{"formula": "Sc6MnSb2", "sg": "P-62m", "xc": "r²SCAN", "antimony 5p occupation number per atom": 4.1, "occupied Sb 5p band centre relative to E_F [eV]": -3.45}
{"formula": "BaLaTe4", "sg": "C2/m, #12", "xc": "r2SCAN+rVV10", "occupied Te 5s band centre relative to E_F [eV]": -10.26, "tellurium 5p occupation number per atom": 4.6, "occupied Te 5p band centre relative to E_F [eV]": -1.82}
{"formula": "Ta2WTe6", "sg": "C2/m, #12", "xc": "r2SCAN+rVV10", "absorption cross section per particle volume (C_abs/V) for a small sphere immersed in water, 400 to 700 nm [μm²/μm³]": 9.2, "absorption cross section per particle volume (C_abs/V) for a small sphere immersed in water, 700 to 1350 nm [μm²/μm³]": 5.2}
{"formula": "K4UTa3O12", "sg": "Im-3m", "xc": "r2SCAN+U", "mean Bader atomic volume of potassium [Å³]": 16.2, "mean Bader atomic volume of uranium [Å³]": 14.6, "mean Bader atomic volume of tantalum [Å³]": 9.2, "mean Bader atomic volume of oxygen [Å³]": 13.6}
{"formula": "CrFeNi6", "sg": "P4/mmm, #123", "xc": "r²SCAN", "on-site magnetic moment m_Cr [Bohr magnetons]": 2.66, "on-site magnetic moment m_Fe [Bohr magnetons]": 3.21}
{"formula": "MnPdRhSe4", "sg": "Cm, #8", "xc": "HSE06", "computed band-gap energy [eV]": 0.0}
{"formula": "Zr2NiIr", "sg": "P21/m", "xc": "r²SCAN", "mean atomic volume [Å³/atom]": 18}
{"formula": "Lu2Ir3Si5", "sg": "Ibam, #72", "xc": "r²SCAN", "interband ε_2 at 0.5 eV": 75, "interband ε_2 at 0.75 eV": 41, "interband ε_2 at 1 eV": 26, "interband ε_2 at 1.25 eV": 18, "interband ε_2 at 1.5 eV": 19, "interband ε_2 at 2 eV": 13}
{"formula": "Ni3RhPt2", "sg": "P4/mmm, #123", "xc": "r²SCAN", "mean atomic volume [Å³/atom]": 13}
{"formula": "Ba3Sr4Au2", "sg": "C2/m", "xc": "r²SCAN", "magnetic moment per atom [μB/atom]": 0.1}
{"formula": "Zr4Ag5", "sg": "I4/mmm, #139", "xc": "r²SCAN", "computed band-gap energy [eV]": 0.0}
{"formula": "NaZnUN3", "sg": "P2_1/m, #11", "xc": "r2SCAN shifted to the HSE06 gap", "RI (long-wavelength limit)": 2.58, "ion-clamped dielectric constant": 6.66, "n(589 nm)": 2.81, "Δn (long-wavelength limit)": 0.541, "birefringence Δn at 589 nm": 0.710, "E_onset (direct absorption, α = 1/μm) [eV]": 2.61}
{"formula": "ordered Sr0.75Ca0.25O", "sg": "Cmmm, #65", "xc": "r²SCAN", "density of states effective mass for electrons [m0]": 0.76, "electron effective density of states (Nc) at 300 K [cm⁻³]": 1.7e+19, "energy offset of the second conduction band from the first [eV]": 0.05, "m_h [m0]": 1.4, "density-of-states mass m_d* for holes [m0]": 3.8, "effective valence band density of states (300 K) [cm⁻³]": 1.9e+20}
{"formula": "V2Co2Pd", "sg": "P4/mbm", "xc": "r²SCAN", "computed band-gap energy [eV]": 0.0}
{"formula": "Sr3BiO3Cl3", "sg": "Pnma, #62", "xc": "r²SCAN", "bismuth 6s occupation number per atom": 1.6, "centre of gravity of the occupied Bi 6s states with respect to the top of the valence band [eV]": -7.63, "bismuth 6p occupation number per atom": 1.6, "centre of gravity of the occupied Bi 6p states with respect to the top of the valence band [eV]": -2.25, "oxygen 2p occupation number per atom": 5.2, "centre of gravity of the occupied O 2p states with respect to the top of the valence band [eV]": -1.06}
{"formula": "Ca3Mg7Au4", "sg": "C2/m, #12", "xc": "r²SCAN", "mean Bader atomic volume of calcium [Å³]": 15.3, "mean Bader atomic volume of magnesium [Å³]": 10.8, "mean Bader atomic volume of gold [Å³]": 49.5}